Simulation summary

With r²SCAN, we obtain for Mg1 Rh1 Sb1 (No. 216) a reflectivity for light of wavelength 450 nm of 57 %, a reflectivity for light of wavelength 550 nm of 48 %, a reflectivity for light of wavelength 633 nm of 44 % and a reflectivity for light of wavelength 650 nm of 46 %.
Calculations on Ni4 P3 Sc1 (No. 123) with r²SCAN yield a reflectivity for light of wavelength 450 nm of 47 %, a reflectivity for light of wavelength 550 nm of 45 %, a reflectivity for light of wavelength 633 nm of 43 % and a reflectivity for light of wavelength 650 nm of 44 %.
With r²SCAN, we obtain for Cu2 In1 Pd1 (No. 216) a reflectivity for light of wavelength 450 nm of 44 %, a reflectivity for light of wavelength 550 nm of 63 %, a reflectivity for light of wavelength 633 nm of 79 % and a reflectivity for light of wavelength 650 nm of 85 %.
With r²SCAN, we obtain for Nb3W2Mo2 (P-1) a reflectivity for light of wavelength 450 nm of 59 %, a reflectivity for light of wavelength 550 nm of 58 %, a reflectivity for light of wavelength 633 nm of 61 % and a reflectivity for light of wavelength 650 nm of 62 %.
With r²SCAN, we obtain for V2Ru3Ir (P2/m) a reflectivity for light of wavelength 450 nm of 67 %, a reflectivity for light of wavelength 550 nm of 69 %, a reflectivity for light of wavelength 633 nm of 66 % and a reflectivity for light of wavelength 650 nm of 66 %.
With r²SCAN, we obtain for Al11 Ca1 Nb1 (No. 12) a reflectivity for light of wavelength 450 nm of 69 %, a reflectivity for light of wavelength 550 nm of 69 %, a reflectivity for light of wavelength 633 nm of 70 % and a reflectivity for light of wavelength 650 nm of 70 %.
Calculations on MgInAs (R-3m) with r²SCAN+rVV10 yield a reflectivity for light of wavelength 450 nm of 51 %, a reflectivity for light of wavelength 550 nm of 52 %, a reflectivity for light of wavelength 633 nm of 49 % and a reflectivity for light of wavelength 650 nm of 50 %.
Calculations on Ca1 Hg2 (No. 191) with r²SCAN yield a reflectivity for light of wavelength 450 nm of 53 %, a reflectivity for light of wavelength 550 nm of 56 %, a reflectivity for light of wavelength 633 nm of 75 % and a reflectivity for light of wavelength 650 nm of 76 %.
With r²SCAN, we obtain for YSc3Pd8Sn4 (R-3m) a reflectivity for light of wavelength 450 nm of 33 %, a reflectivity for light of wavelength 550 nm of 42 %, a reflectivity for light of wavelength 633 nm of 54 % and a reflectivity for light of wavelength 650 nm of 56 %.
With r²SCAN, we obtain for Ga2 Hf1 Ni1 (No. 63) a reflectivity for light of wavelength 450 nm of 46 %, a reflectivity for light of wavelength 550 nm of 47 %, a reflectivity for light of wavelength 633 nm of 55 % and a reflectivity for light of wavelength 650 nm of 55 %.
Calculations on CaLa2Si6 (P6/mmm) with r²SCAN yield a reflectivity for light of wavelength 450 nm of 49 %, a reflectivity for light of wavelength 550 nm of 57 %, a reflectivity for light of wavelength 633 nm of 64 % and a reflectivity for light of wavelength 650 nm of 65 %.
With r²SCAN, we obtain for As1 Pt8 Sr2 (No. 38) a reflectivity for light of wavelength 450 nm of 55 %, a reflectivity for light of wavelength 550 nm of 60 %, a reflectivity for light of wavelength 633 nm of 63 % and a reflectivity for light of wavelength 650 nm of 63 %.
With r²SCAN, we obtain for BaCuAlGe2 (I-4m2) a reflectivity for light of wavelength 450 nm of 51 %, a reflectivity for light of wavelength 550 nm of 50 %, a reflectivity for light of wavelength 633 nm of 52 % and a reflectivity for light of wavelength 650 nm of 52 %.
With r²SCAN, we obtain for ordered LaPd₂In₀.₅Ga₁.₅ (No. 115) a reflectivity for light of wavelength 450 nm of 39 %, a reflectivity for light of wavelength 550 nm of 60 %, a reflectivity for light of wavelength 633 nm of 66 % and a reflectivity for light of wavelength 650 nm of 66 %.
Calculations on Al1 Ca1 Mg14 (No. 38) with r²SCAN yield a reflectivity for light of wavelength 450 nm of 87 %, a reflectivity for light of wavelength 550 nm of 88 %, a reflectivity for light of wavelength 633 nm of 88 % and a reflectivity for light of wavelength 650 nm of 88 %.
With r²SCAN, we obtain for Ga1 In2 Pd5 (No. 55) a reflectivity for light of wavelength 450 nm of 50 %, a reflectivity for light of wavelength 550 nm of 56 %, a reflectivity for light of wavelength 633 nm of 62 % and a reflectivity for light of wavelength 650 nm of 63 %.
With r²SCAN, we obtain for Ni1 Rh1 V2 (No. 139) a reflectivity for light of wavelength 450 nm of 61 %, a reflectivity for light of wavelength 550 nm of 66 %, a reflectivity for light of wavelength 633 nm of 67 % and a reflectivity for light of wavelength 650 nm of 67 %.
Calculations on Ag5 As1 O6 (No. 12) with r²SCAN yield a reflectivity for light of wavelength 450 nm of 16 %, a reflectivity for light of wavelength 550 nm of 16 %, a reflectivity for light of wavelength 633 nm of 18 % and a reflectivity for light of wavelength 650 nm of 20 %.
With r²SCAN, we obtain for Ga4 Ni3 Y1 (No. 123) a reflectivity for light of wavelength 450 nm of 50 %, a reflectivity for light of wavelength 550 nm of 57 %, a reflectivity for light of wavelength 633 nm of 59 % and a reflectivity for light of wavelength 650 nm of 59 %.
With r²SCAN, we obtain for In1 Zn1 Zr1 (No. 65) a reflectivity for light of wavelength 450 nm of 46 %, a reflectivity for light of wavelength 550 nm of 46 %, a reflectivity for light of wavelength 633 nm of 45 % and a reflectivity for light of wavelength 650 nm of 46 %.
Calculations on Al1 Sr2 Zn1 (No. 38) with r²SCAN yield a reflectivity for light of wavelength 450 nm of 51 %, a reflectivity for light of wavelength 550 nm of 40 %, a reflectivity for light of wavelength 633 nm of 51 % and a reflectivity for light of wavelength 650 nm of 52 %.
With r²SCAN, we obtain for Al1 Ca1 Fe2 (No. 51) a reflectivity for light of wavelength 450 nm of 49 %, a reflectivity for light of wavelength 550 nm of 53 %, a reflectivity for light of wavelength 633 nm of 56 % and a reflectivity for light of wavelength 650 nm of 55 %.
Calculations on Y3Ir3Si (C2/m) with r²SCAN yield a reflectivity for light of wavelength 450 nm of 54 %, a reflectivity for light of wavelength 550 nm of 54 %, a reflectivity for light of wavelength 633 nm of 58 % and a reflectivity for light of wavelength 650 nm of 58 %.
With r²SCAN, we obtain for Ba1 Ca2 Pd1 Sr1 (No. 123) a reflectivity for light of wavelength 450 nm of 38 %, a reflectivity for light of wavelength 550 nm of 61 %, a reflectivity for light of wavelength 633 nm of 61 % and a reflectivity for light of wavelength 650 nm of 63 %.